DFT results

[HSE12] Co2NiGe2 in R3m, rhombohedral: volume = 11.6 Å³/atom
[revTPSS] CsZnInBr5Cl in P1, triclinic (remark: doubtful: it includes the strain energy of another functional's geometry): energy of mixing from CsZnInCl6 and CsZnInBr6 in the P312 structure = 0.077 meV/atom
[GGA-PBEsol] TiTaNb6 in Amm2, orthorhombic: lowest optical phonon at the zone centre (negative if imaginary) = 102.6 cm⁻¹, electron-phonon coupling constant λ = 1.379, electrons' mean free path at 300 K = 1.707 nm
[r²SCAN] MnFeInGa in Pmmm, orthorhombic, -3% biaxial strain in the (010) plane (remark: without LO-TO splitting): highest zone-center phonon = 244 cm-1
[r2SCAN+SOC] ordered Sn0.2Si0.8C in Imm2, orthorhombic: volume = 11.3 Å³/atom
[r²SCAN] TiNbRu3Ag in Amm2, orthorhombic: formation energy = -0.20 eV/atom
[HSE] CsCl-type BaTe, -1% biaxial strain in the (001) plane: computed band gap = 1.43 eV
[HISS] Al2Ga2P2AsSb in Pmm2, orthorhombic: volume = 22.7 Å³/atom
[mBJ] β-MoSi2 in P6222, -1.2% biaxial strain in the (10-10) plane (remark: doubtful: the gap is so narrow that the bands may be crossed or inverted): computed smallest direct gap = 0.497 eV
[DFT-LDA] Ga2Te2S3 in C2/m: computed band gap = 0.36 eV
[TM] KLaSn2O6 in C2/m: volume = 18.8 Å³/atom
[r2SCAN+D3(BJ)] Po3TeSe8 in P2/m, monoclinic: volume = 29.0 Å³/atom